K3FeS3 (space group C2/m) by r2SCAN -> density 2.26 g/cm³, energy above competing phases -24 meV/atom, cohesive energy 3.50 eV/atom
Ca6Cu2Sn7 (space group C2/m, No. 12) by r2SCAN -> formation energy -0.62 eV per atom
Cs3Pb4O6 (space group R3, No. 146) by r2SCAN -> largest atomic moment 0.14 μB, magnetisation 0.03 T, size of the spin polarisation at Fermi level 37 %, lead of parallel spins over the best other order 9 meV per magnetic atom
Mn4Rh3Te4 (space group P-43m, No. 215) by r²SCAN+rVV10 -> density 7.79 g/cm³, energy above competing phases 51 meV/atom, cohesive energy 4.19 eV/atom, states at Fermi level 0.37 per eV per atom